Calculated properties

At the PBEsol level, a lone Re adatom at a B-type step edge on the Re(0001) surface (remark: the same calculation in r2SCAN+rVV10 missed its lab check on barriers) shows an Ed on the upper terrace (hop mechanism) of 0.528 eV, a ledge diffusion barrier, hopping at the foot of the step of 0.597 eV, a step-descent barrier by hopping, from the upper step edge of 1.468 eV, an ES barrier for descent by hopping, E_saddle(step) − E_saddle(terrace) of 0.992 eV, a step-descent barrier by exchange, from the upper step edge of 0.762 eV and an ES barrier for descent by exchange, E_saddle(step) − E_saddle(terrace) of 0.286 eV.
According to ωB97M-V//r²SCAN+rVV10, the reaction NH3(g) + H* → NH2* + H2(g) (exchange with a surface group; the molecule's H atom bonds to the surface group's H atom, and the rest of the molecule stays on the surface) at a surface In atom on otherwise unpassivated InN(11-20) surface (1.40 nm² simulation cell) (remark: not checked against measurements) has a ΔE_ads before reaction (negative if bound) of -1.69 eV, a reaction energy from separated reactants to separated products of 0.19 eV, an E_rxn with the gaseous product still adsorbed, relative to the separated reactants of -0.02 eV and an E_des of the gaseous product of 0.20 eV.
According to HSE06, Ti on Al's site in wurtzite AlN [P63mc] (charge 0, spin 1/2, about Cs symmetry, nucleus: Al with 4 N at 1.86 to 1.90 Å, 3.17 Å from the atom with the most spin, mean of 2 alike) has a ²⁷Al quadrupolar coupling constant of 2.02 MHz, a ηQ of 0.54, an integrated spin magnetization in the atom's Voronoi volume of 0.005 electrons, an integrated s spin density inside the atomic PAW sphere of 0.001 electrons and a p contribution to the site's PAW-sphere spin magnetisation of 0.002 electrons.
According to r²SCAN on HSE06 geometries, the H_i-H_i complex in zircon-type ZrSiO4 (charge -1, spin 1/2, about C1 symmetry, nucleus: Zr with 8 O at 2.15 to 2.30 Å and 2 H at 2.29 to 2.46 Å, 3.63 Å from the atom with the most spin) (remark: hardly checked against measurements for such a metal; this charge is never the stable one; the orbital term is left out, and may be large; the isotropic part lacks core polarization; in a test radical the isotropic part was over 25% off the all-electron value) has an axial hyperfine parameter b of ⁹¹Zr (defined by A∥ = a + 2b) of 6.04 MHz.
According to HSE06 on r²SCAN geometries, molybdenum interstitial in amorphous La2Si2O7 (averaged over cells with only the lowest-energy site of each counted) (remark: not checked against measurements; a learned potential made the glass) has an E(4+/5+) - E_VBM of 2.59 eV, an E(3+/4+) - E_VBM of 3.60 eV, an E(2+/3+) - E_VBM of 4.03 eV and an E(0/2+) - E_VBM of 4.37 eV.
At the HSE06 ΔSCF on r²SCAN geometries level, an O atom (neighbours Ga at 1.80 Å (which has 3 O), Zn at 2.06 Å (4 O), Zn at 2.11 Å (4 O), Zn at 2.16 Å (4 O); 2.41 Å from the defect) at an O vacancy (charge +2; the missing O was bonded to 2 Ga and 1 Zn; nearest metals Ga at 1.9 Å, Zn at 2.2 Å, Zn at 3.3 Å, Zn at 3.5 Å and Zn at 3.5 Å) in non-crystalline Ga-Zn oxide of metal composition Ga:Zn = 1:5 (remark: not checked against measurements; a learned potential made the glass; includes a lasting rearrangement of the glass; without the cell's charged background, about 0.2 eV higher per unit of positive charge) shows a ΔEB(O 1s) with respect to the pristine-film O average of 0.64 eV.
According to HSE06 on r²SCAN geometries, a Zn atom (bonded to 4 O; 2.58 Å from the defect) at interstitial H (charge +1; as a hydroxyl; nearest metals Zn at 2.4 Å, Zn at 2.4 Å, Zn at 2.5 Å, Zn at 2.6 Å and Zn at 2.7 Å) in non-crystalline In-Zn oxide of metal composition In:Zn = 1:5 (remark: such values missed their lab check; a learned potential made the glass; includes a lasting rearrangement of the glass) has a C_Q(⁶⁷Zn) of 19.5 MHz.
At the r²SCAN+rVV10 on rev-vdW-DF2 geometries level, an ordered monolayer of the phosphonic acid C11H23O3P (R-PO(OH)2 → RPO3H* + H*, R = undec-10-enyl, H* on a surface anion) on bare rutile SnO2(110) (remark: not checked against measurements; sensitive to the slab's thickness; a small difference, which magnifies errors; at one density or more, a proton has passed between the heads, so the equation gives their average form; at one density or more, protons moved, so the layer isn't quite the equation's product) shows a ΔE_rxn per additional molecule for a coverage change from 2.33 to 3.11 nm⁻² (exothermic if negative) of -3.0 eV.